{"formula": "WC-type niobium(III) nitride", "sg": "P-6m2, no. 187", "xc": "PBE+rVV10L", "density of states within about 0.2 eV of the Fermi level [states/eV per atom]": 0.112}
{"formula": "Sn3SSe2", "sg": "Immm", "xc": "GGA-PBE", "lowest optical phonon at the zone centre (negative if imaginary) [cm⁻¹]": -78.35}
{"formula": "Hf2Ta3C5", "sg": "R-3m", "case": "+2% biaxial strain in the (0001) plane, other dimensions held", "xc": "r²SCAN", "density of states within about 0.2 eV of the Fermi level [states/eV per atom]": 0.257}
{"formula": "zinc-blende HfC", "sg": "F-43m", "case": "-1.5% uniaxial strain along [001]", "xc": "GGA-PBEsol", "remark": "doubtful: the gap is so narrow that the bands may be inverted", "electron effective mass [m_e]": 0.68}